Calculated properties

| Compound | Symmetry | Method | Hole mass (harmonic mean over directions) [m_e] |
|---|---|---|---|
| Cd<sub>2</sub>Zn<sub>2</sub>SSe<sub>3</sub> | Pm | PBEsol | 0.246 |
| titanium tin sulfide TiSnS<sub>4</sub> | P3m1 | r2SCAN | 0.771 |